{"formula": "CePa3N4", "sg": "Cmmm", "xc": "r²SCAN", "enthalpy of formation [eV atom⁻¹]": -1.78}
{"formula": "intermetallic Au8In2Ga", "sg": "#71", "xc": "r²SCAN", "mean Bader basin volume V_Bader of Au [Å3]": 20.3, "mean Bader basin volume V_Bader of In [Å3]": 15.6, "mean Bader basin volume V_Bader of Ga [Å3]": 11.4}
{"formula": "intermetallic In6GaSn2", "sg": "#12", "xc": "r²SCAN", "L*": 95, "CIELAB a*": 0.00, "b* coordinate in CIELAB colour space": 0.00, "C*_ab": 0.00}
{"formula": "intermetallic CrFeIr2", "sg": "#123", "xc": "r²SCAN", "Fe–Ir nearest-neighbor distance [Å]": 2.60, "Cr–Ir nearest-neighbor distance [Å]": 2.68}
{"formula": "Cu2BeSiS4", "sg": "#121", "xc": "r²SCAN", "K_0 [GPa]": 94}
{"formula": "hafnium zinc gallium carbide (Hf4ZnGaC2)", "sg": "#187", "xc": "r²SCAN", "mean Bader basin volume V_Bader of Hf [Å3]": 13.9, "mean Bader basin volume V_Bader of Zn [Å3]": 23.4, "mean Bader basin volume V_Bader of Ga [Å3]": 23.7, "mean Bader basin volume V_Bader of C [Å3]": 13.8}
{"formula": "calcium tungsten nitride (Ca3W3N5)", "sg": "#2", "xc": "r²SCAN", "remark": "metallic, and in good metals electrons carry most of the heat", "B/G": 2.26, "longitudinal sound velocity [km s⁻¹]": 4.95, "transverse elastic wave velocity v_t [km s⁻¹]": 2.61, "mean sound speed [km s⁻¹]": 2.92, "Debye temperature [K]": 353, "minimum phonon thermal conductivity [W/m·K]": 0.93}
{"formula": "Pu2C3", "sg": "I-43d", "xc": "r²SCAN", "N(E_F) with SOC [per eV per atom]": 0.60}
{"formula": "intermetallic PdPt3Au", "sg": "#12", "xc": "r²SCAN", "L*": 89, "CIELAB a*": 1, "b* coordinate in CIELAB colour space": 6, "C*_ab": 6}
{"formula": "zirconium sulfide (Zr2S3)", "sg": "#163", "xc": "r²SCAN", "interband part of Im ε(ω) at a photon energy of 3 eV": 5.6, "interband part of Im ε(ω) at a photon energy of 5 eV": 6.2}
{"formula": "barium bismuth oxide (Ba8Bi4O17)", "sg": "#8", "xc": "r2SCAN shifted to the HSE06 gap", "calculated absorption onset relative to the band gap [eV]": 0.01, "direct absorption edge (α = 10 μm⁻¹) [eV]": 2.40, "α_dir(589 nm) [per μm]": 6.5, "ideal PCE at 0.5 μm absorber thickness (direct transitions only) [%]": 22.8}
{"formula": "C6H5AgN2S", "sg": "#19", "xc": "r2SCAN+rVV10", "V/N [Å3/atom]": 12.2}
{"formula": "CsSbCl4", "sg": "#12", "xc": "r2SCAN + SOC", "valence-band spin splitting Δ_v [meV]": 0.00, "linear spin-splitting coefficient for holes [eV Å]": 0.00, "spin splitting of the conduction band [meV]": 0.00, "conduction band spin splitting parameter α_c [eV Å]": 0.00}
{"formula": "intermetallic ScHfIr2", "sg": "#139", "xc": "r²SCAN", "enthalpy of formation [eV atom⁻¹]": -1.06}
{"formula": "intermetallic Sr2Ag3Au", "sg": "#8", "xc": "r²SCAN", "interband part of Im ε(ω) at a photon energy of 3 eV": 5.4, "interband part of Im ε(ω) at a photon energy of 5 eV": 4.3}
{"formula": "C10H10O12Zn2", "sg": "#14", "xc": "r2SCAN + SOC", "SOC-corrected r2SCAN band gap [eV]": 3.29}
{"formula": "cobalt americium oxide (CoAm2O4)", "sg": "#2", "xc": "r2SCAN+U", "V/N [Å3/atom]": 13.1}
{"formula": "CaYAg10", "sg": "Pmmm", "xc": "r²SCAN", "average net Bader charge per Ca atom [e]": 1.46, "average net Bader charge per Y atom [e]": 1.77, "average net Bader charge per Ag atom [e]": -0.32}
{"formula": "strontium copper arsenide (SrCu5As3)", "sg": "#63", "xc": "r²SCAN", "average net Bader charge per Sr atom [e]": 1.44, "average net Bader charge per Cu atom [e]": 0.18, "average net Bader charge per As atom [e]": -0.77}
{"formula": "intermetallic Ca2Rh3Al", "sg": "#166", "xc": "r²SCAN", "unscreened Drude plasma energy [eV]": 3.89, "minimum unscreened plasma energy over polarizations [eV]": 3.72, "lowest plasmon frequency [eV]": 8.90, "localized surface plasmon resonance quality factor −ε_1/ε_2 at 633 nm": 0.28, "solar absorptance of an opaque sample [%]": 38, "visible transmittance T_vis at a film thickness of 10 nm [%]": 25}
{"formula": "intermetallic AuGaAl", "sg": "#216", "xc": "r²SCAN", "N(E_F) with SOC [per eV per atom]": 0.27}
{"formula": "zirconium palladium hydride (Zr2PdH2)", "sg": "#139", "xc": "r²SCAN", "unscreened Drude plasma energy [eV]": 4.90, "minimum unscreened plasma energy over polarizations [eV]": 4.77, "localized surface plasmon resonance quality factor −ε_1/ε_2 at 633 nm": 0.44, "solar absorptance of an opaque sample [%]": 43, "visible transmittance T_vis at a film thickness of 10 nm [%]": 46, "average interband ε₂ between 800 and 2500 nm": 29}
{"formula": "ordered Cs0.5K0.5TlCl4", "sg": "#82", "xc": "r2SCAN+rVV10", "occupation n_5p per Cs atom": 6.0, "occupied Cs 5p band center relative to the valence band maximum [eV]": -5.36, "occupation n_3p per K atom": 6.0, "occupied K 3p band center relative to the valence band maximum [eV]": -11.03, "occupation n_6s per Tl atom": 1.0, "occupied Tl 6s band center relative to the valence band maximum [eV]": -5.60}
{"formula": "sodium lithium neptunium bromide (NaLi2NpBr6)", "sg": "#146", "xc": "r2SCAN+U", "average net Bader charge per Na atom [e]": 0.88, "average net Bader charge per Li atom [e]": 0.92, "average net Bader charge per Np atom [e]": 2.01, "average net Bader charge per Br atom [e]": -0.79}